Calculated properties

| crystal | space group | system | functional | remark | result |
|---|---|---|---|---|---|
| silicon-I | - | point defect Ti_i, each chemical potential set to the energy per atom of the pure element | r²SCAN with HSE06 band edges | a lower state may be missing | formation energy with Fermi level in mid gap 1.08 eV; most stable charge with Fermi level in mid gap 1 e |
| alpha-tin monoxide | - | point defect Mg_Sn, each chemical potential set to the energy per atom of the pure element | r²SCAN+rVV10 with HSE06 band edges | an unsure finite-size correction; not checked against measurements | formation energy with Fermi level in mid gap -2.14 eV; most stable charge with Fermi level in mid gap 0.00 e |
| trigonal Te | P3121 | interstitial Mo, with the pure elements as reservoirs | HSE06 | an unsure finite-size correction; a lower state may be missing; a hybrid suits this metal reservoir poorly; not checked against measurements | formation energy with Fermi level in mid gap 1.98 eV; most stable charge with Fermi level in mid gap 0.00 e; formation energy with Fermi level at valence band top (charge +2) 1.38 eV; formation energy with Fermi level at valence band top (charge +1) 1.62 eV; formation energy with Fermi level at valence band top (charge 0) 1.98 eV; formation energy with Fermi level at valence band top (charge -2) 3.39 eV |
| molybdenite (molybdenum disulfide) | P6_3/mmc | point defect Rh_Mo, each chemical potential set to the energy per atom of the pure element | rev-vdW-DF2 with HSE06 band edges | not checked against measurements | formation energy with Fermi level in mid gap 3.98 eV; most stable charge with Fermi level in mid gap -1 e |
| YAG garnet | - | point defect B_O, each chemical potential set to the energy per atom of the pure element | rev-vdW-DF2 with HSE06 band edges | an unsure finite-size correction; not checked against measurements | formation energy with Fermi level in mid gap 7.31 eV; most stable charge with Fermi level in mid gap 3 e |
| alpha-GeTe | R3m | interstitial Pd, with the pure elements as reservoirs | rev-vdW-DF2 with HSE06 band edges | a lower state may be missing; not checked against measurements | formation energy with Fermi level in mid gap 0.32 eV; most stable charge with Fermi level in mid gap 0.00 e |
| trigonal yttrium oxyfluoride | - | point defect As_F, each chemical potential set to the energy per atom of the pure element | HSE06 | not checked against measurements | formation energy with Fermi level in mid gap 10.41 eV; most stable charge with Fermi level in mid gap 1 e; formation energy with Fermi level at valence band top (charge +4) -1.73 eV; formation energy with Fermi level at valence band top (charge +2) 3.87 eV; formation energy with Fermi level at valence band top (charge +1) 7.09 eV; formation energy with Fermi level at valence band top (charge 0) 10.53 eV |
| wurtzite gallium nitride | - | Ga-site vanadium, each chemical potential set to the energy per atom of the pure element | r²SCAN with HSE06 band edges | not checked against measurements | formation energy with Fermi level in mid gap -0.42 eV; most stable charge with Fermi level in mid gap 1 e |